Simulation summary

gamma AlTi by r2SCAN meta-GGA -> density of states within about 0.2 eV of the Fermi level 0.806 states/eV per atom, mean Fermi velocity 4.046 10⁵ m/s